Simulation summary

## Ta4N5 (tantalum nitride) (No. 87), Mn_N, lowest-energy inequivalent site, rich limits bounded by the elemental phases or spontaneous vacancy formation, competing compounds not considered
r2SCAN results
remark: not checked against measurements
Mn impurity formation energy in the Ta-rich limit, referenced to bulk Mn: 0.70 eV
Mn impurity formation energy in the N-rich limit, referenced to bulk Mn: 2.27 eV

## borosilicate glass with four B to 15 Si (modelled as Si30B8O72), one triplet O2 molecule, at one cell's lowest site, centred 3.13 Å from the nearest atom of the undisturbed glass, closest contact O to B 3.00 Å
r2SCAN+rVV10 results
remark: not checked against measurements; the glass is a bond-switching model; the search can miss sites where the gas takes an electron or reacts
solution energy E_sol (gas-phase reference, negative = bound): -0.29 eV
ZPE correction to the solution energy: 0.02 eV

## vanadium aluminium carbide (No. 194), Pd_C
optB86b-vdW on r2SCAN geometries results
remark: not checked against measurements
solution energy of Pd relative to bulk Pd and diamond: 5.80 eV

## titanium monosilicide (No. 62), Br at a vacancy trap on the Ti sublattice, Br next to 4 Si and 4 Ti, displaced Si neighbours, energy includes creating the vacancy, Br referred to Br2(g), removed Ti to pure Ti
RPBE on rescaled r2SCAN geometries results
remark: not checked against measurements
solution energy without ZPE correction: 5.20 eV
energy of solution corrected for zero-point vibrations using r2SCAN frequencies: 5.22 eV

## ZrSi2 (Cmcm), Bi on Si's site, the lowest of the inequivalent sites, rich limits set by the pure elements or spontaneous vacancies, ignoring other compounds
RPBE on r2SCAN geometries results
remark: not checked against measurements
Bi impurity formation energy in the Zr-rich limit, referenced to bulk Bi: 1.09 eV
Bi impurity formation energy in the Si-rich limit, referenced to bulk Bi: 1.92 eV

## V2N (P-31m), Sn on V's site, rich limits set by the pure elements or spontaneous vacancies, ignoring other compounds
PBEsol on r2SCAN geometries results
remark: not checked against measurements
Sn impurity formation energy in the V-rich limit, referenced to bulk Sn: 4.33 eV
Sn impurity formation energy in the N-rich limit, referenced to bulk Sn: 2.64 eV

## AuAl2 (Fm-3m), Na on Au's site
r2SCAN results
remark: not checked against measurements
Na impurity formation energy, referenced to bulk Na and bulk Au: 4.50 eV